Computed values

Compound & Space group & System & Theory & Remark & Result \\
\hline
monoclinic BaSr2Zn3O6 & No. 5 & - & LDA & - & mass density 5.614 g cm⁻³; mean NN distance 2.034 Å; unit-cell parameter a 9.855 Å; b-axis lattice constant 5.617 Å; c-axis length 6.464 Å; lattice angle β of the conventional cell 91.16 ° \\
rock-salt PbTe & Fm-3m & -1% biaxial strain in the (110) plane & rev-vdW-DF2 & - & E_strain 1.787 meV atom⁻¹; average in-plane normal stress (+ tensile, − compressive) -0.805 GPa \\
cubic In4SbP3 & No. 215 & - & HSE & - & theoretical lowest direct bandgap 0.704 eV \\
rhombohedral W2CSi & No. 166 & - & GGA-PBEsol & - & theoretical energy gap 0.0 eV \\
cubic TiNi4Al & No. 216 & biaxially strained by -2.4% in the (001) plane & LAK & - & density of electronic states g(E) within roughly 0.2 eV on either side of the Fermi level 0.704 states/eV per atom \\
hexagonal Pt2Si3 & No. 194 & biaxially strained by -0.8% in the (0001) plane & MACE-MPA-0 (machine-learned potential) & - & volume 16 A^3/atom \\
trigonal Cu2Pt3 & No. 164 & - & EAM (force field) & - & lowest zone-center optical phonon frequency (negative if imaginary) 75.41 1/cm \\
monoclinic PtPdCd2 & No. 12 & - & GGA-PBEsol & - & density of electronic states g(E) within roughly 0.2 eV on either side of the Fermi level 0.475 states/eV per atom; average vF 6.348 10⁵ m/s \\
cubic ZrCoBi & No. 216 & -1.5% strain along [001], no Poisson relaxation & GGA-PBE & without LO-TO splitting & ω_max(Γ) 215 1/cm \\
rock-salt TlI & - & - & LDA (VWN) & doubtful: it includes the strain energy of another functional's geometry & energy relative to the Cmcm phase 14.62 meV atom⁻¹ \\
CuFeSe2 & P3m1 & +1.5% biaxial strain in the (0001) plane, other dimensions held & GGA-PBEsol & - & density of electronic states g(E) within roughly 0.2 eV on either side of the Fermi level 1.066 states/eV per atom; average vF 1.803 10⁵ m/s; spin polarization near the Fermi level -39.66 %; largest local spin magnetic moment μ_spin 3.129 μB \\
orthorhombic HfSn3O8 & No. 65 & biaxially strained by -1.5% in the (001) plane & GW (G₀W₀@PBE) & - & theoretical lowest direct bandgap 3.163 eV \\